Simulation summary

Within PBEsol, V$_2$NbCN$_2$ in Imm2, no. 44 is found to have a bulk modulus of 291 GPa. LaZrSi in P4/nmm was studied in PET-OMAD-S (machine-learned potential), where its bulk modulus equals 68 GPa. Within PET-OMAD-S (machine-learned potential), Nb$_2$MoRu in P4/mmm, no. 123 is found to have a bulk modulus of 222 GPa. V$_8$Ni$_3$Pd in C2/m, no. 12 was studied in SevenNet-0 (machine-learned potential), where its bulk modulus equals 196 GPa. InGa4P3As2 in I-4m2 was studied in LDA, where its bulk modulus equals 79 GPa. Within r²SCAN, LaCoIrGe$_2$ in I$\bar{4}$m2, no. 119 is found to have a bulk modulus of 129 GPa. Ag$_4$Zn$_2$Al in I4/mmm, no. 139 was studied in PBEsol, where its bulk modulus equals 101 GPa. Cu$_3$RhAl$_4$ in Im$\bar{3}$m, no. 229 was studied in PET-OMat-S (machine-learned potential), where its bulk modulus equals 133 GPa.